{"formula": "PF3 adsorbed on Ru(0001)", "xc": "rev-vdW-DF2", "d_min(P–Ru), adsorbate P to surface Ru [Å]": 2.20, "F-P bond length of the adsorbed species [Å]": 1.58}